Task: estimate the PET-MAD-S 1.6 (machine-learned potential) result for monoclinic hafnium phosphide Hf₃P₄ in C2/m.
Answer: softest optical mode frequency at q = 0 (negative if unstable) 93.61 cm^-1

Task: estimate the GGA-PBEsol result for cubic iron selenide Fe₃Se₄ in Fd3̄m (remark: not the ground state).
Answer: softest optical mode frequency at q = 0 (negative if unstable) -69.49 cm^-1

Q: What does rVV10 give for triclinic C₂₂H₁₈O₂ in P1̄ (at 0.5 GPa)?
A: The softest optical mode frequency at q = 0 (negative if unstable) is 45.74 cm^-1.

Task: estimate the GGA-PBEsol result for tetragonal Ba₄BiTe₂I in I4/mmm.
Answer: softest optical mode frequency at q = 0 (negative if unstable) 37.05 cm^-1

Task: estimate the PET-MAD-S 1.6 (machine-learned potential) result for AgCuCl6 in P312.
Answer: softest optical mode frequency at q = 0 (negative if unstable) 68.67 cm^-1

Task: estimate the GGA-PBEsol result for Bi6Se5 in C2/m.
Answer: softest optical mode frequency at q = 0 (negative if unstable) -50.39 cm^-1

Task: estimate the PET-OMat-S (machine-learned potential) result for MgMnSi in P4/nmm.
Answer: softest optical mode frequency at q = 0 (negative if unstable) 177.9 cm^-1

Q: What does MACE-MPA-0 (machine-learned potential) give for tetragonal lanthanum yttrium lutetium oxide LaYLu₂O₆ in P4/mmm?
A: The softest optical mode frequency at q = 0 (negative if unstable) is -224.7 cm^-1.

Q: What does MACE-MPA-0 (machine-learned potential) give for orthorhombic intermetallic CoPdNi in Imm2?
A: The softest optical mode frequency at q = 0 (negative if unstable) is 137.2 cm^-1.

Q: What does SevenNet-l3i5 (machine-learned potential) give for monoclinic silver silicide Ag₅Si in C2/m?
A: The softest optical mode frequency at q = 0 (negative if unstable) is 51.04 cm^-1.

Q: What does SevenNet-l3i5 (machine-learned potential) give for trigonal Mn₄Ga₂GeC in P3̄m1?
A: The softest optical mode frequency at q = 0 (negative if unstable) is 67.33 cm^-1.

Q: What does PET-OMat-S (machine-learned potential) give for monoclinic manganese chromium boride MnCrB₈ in P2/m?
A: The softest optical mode frequency at q = 0 (negative if unstable) is 275.9 cm^-1.

Task: estimate the GGA-PBEsol result for orthorhombic strontium manganese oxide SrMn₃O₄ in Cmmm.
Answer: softest optical mode frequency at q = 0 (negative if unstable) 130.5 cm^-1

Task: estimate the MACE-MPA-0 (machine-learned potential) result for orthorhombic cobalt germanide Co₇Ge in Pmm2.
Answer: softest optical mode frequency at q = 0 (negative if unstable) 110.2 cm^-1

Q: What does PET-OMat-S (machine-learned potential) give for orthorhombic zirconium cobalt germanide Zr₃Co₄Ge₄ in Immm?
A: The softest optical mode frequency at q = 0 (negative if unstable) is 62.08 cm^-1.

Q: What does rVV10 give for monoclinic C₁₆H₆Cl₂N₄ in P2₁/c (at 2 GPa)?
A: The softest optical mode frequency at q = 0 (negative if unstable) is 26.68 cm^-1.

Q: What does PET-OMat-S (machine-learned potential) give for SrCaRh2In8 in Pmm2?
A: The softest optical mode frequency at q = 0 (negative if unstable) is 41.46 cm^-1.

Task: estimate the PET-OMat-S (machine-learned potential) result for BaPd2Al5 in Immm.
Answer: softest optical mode frequency at q = 0 (negative if unstable) 70.88 cm^-1

Task: estimate the PET-OMat-S (machine-learned potential) result for Sr4Ir4Ga2SiGe in I4mm.
Answer: softest optical mode frequency at q = 0 (negative if unstable) 67.50 cm^-1

Q: What does GGA-PBEsol give for tetragonal intermetallic Mg₃PtAu₂ in P4/mmm?
A: The softest optical mode frequency at q = 0 (negative if unstable) is 61.35 cm^-1.

Q: What does rVV10 give for triclinic C₁₀H₄Cl₅NO₂S in P1̄ (uniaxial strain ∥ [001]: -1%)?
A: The softest optical mode frequency at q = 0 (negative if unstable) is 35.72 cm^-1.

Task: estimate the SevenNet-0 (machine-learned potential) result for orthorhombic iron boride Fe₅B₂ in Cmmm.
Answer: softest optical mode frequency at q = 0 (negative if unstable) 128.0 cm^-1

Task: estimate the N12 result for tetragonal LaSb₂O₄Cl in P4/mmm.
Answer: softest optical mode frequency at q = 0 (negative if unstable) 38.15 cm^-1

Q: What does PET-OMAD-S+D3(BJ) (machine-learned potential) give for monoclinic CaNaAuGeS₄ in C2?
A: The softest optical mode frequency at q = 0 (negative if unstable) is 30.99 cm^-1.

Q: What does PET-MAD-S 1.6+D3(BJ) (machine-learned potential) give for orthorhombic AuC₆F₅ in Cmcm?
A: The softest optical mode frequency at q = 0 (negative if unstable) is 12.66 cm^-1.

Q: What does PET-OMat-S (machine-learned potential) give for rhombohedral magnesium manganese indium selenide MgMnIn₄Se₈ in R3m (remark: not the ground state)?
A: The softest optical mode frequency at q = 0 (negative if unstable) is 36.50 cm^-1.

Q: What does PET-OMat-S (machine-learned potential) give for tetragonal intermetallic TaNi₇ in I4/mmm?
A: The softest optical mode frequency at q = 0 (negative if unstable) is 129.6 cm^-1.

Q: What does GGA-PBEsol give for orthorhombic chromium nickel boride Cr₂NiB₂ in Immm?
A: The softest optical mode frequency at q = 0 (negative if unstable) is 206.7 cm^-1.

Q: What does MACE-MPA-0 (machine-learned potential) give for monoclinic intermetallic Co₂Ag₃Al₂ in C2/m?
A: The softest optical mode frequency at q = 0 (negative if unstable) is 74.80 cm^-1.

Task: estimate the rVV10 result for Sn4H6Cl10Ge4 in P-1.
Answer: softest optical mode frequency at q = 0 (negative if unstable) 26.29 cm^-1

Task: estimate the vdW-DF2 result for monoclinic CF₄ in C2/c (at 2 GPa).
Answer: softest optical mode frequency at q = 0 (negative if unstable) 62.74 cm^-1

Q: What does LDA give for wurtzite InSb?
A: The softest optical mode frequency at q = 0 (negative if unstable) is 29.30 cm^-1.